Calculated properties

loss of the cyclo-CCHCHCHCH ligand from Mo(cyclo-CCHCHCHCH)(CH<sub>2</sub>CHCH<sub>2</sub>)(CO)<sub>2</sub>* to the Mo(111) surface, leaving Mo(CH<sub>2</sub>CHCH<sub>2</sub>)(CO)<sub>2</sub>*; rev-vdW-DF2 (remark: this method puts whole depositions too far uphill); reaction energy at infinite separation of the adsorbed species -0.93 eV
cyclo[C(CH<sub>2</sub>CH<sub>3</sub>)(O)CCCHCH]* + O* → cyclo[C(CH<sub>2</sub>CH<sub>3</sub>)(O)CCCCH]* + OH* on Ru(10-15); rev-vdW-DF2 (remark: not checked against measurements); reaction energy at infinite separation of the adsorbed species 0.43 eV
a-SiO<sub>2</sub> carrying 1.4 free OH nm⁻², ligand transfer O* + SF4 → O-SF3* + F*, which hands F to a top Si atom (originally bonded to 4 O), 1.45 nm² surface cell; ωB97M-V//r²SCAN+rVV10 (remark: not checked against measurements; one patch of a glass that a learned potential made; other bonds change too; the site is in a strained three-membered ring; the surface is metastable, as it has a lower form); energy change from the separated reactants to the product -1.72 eV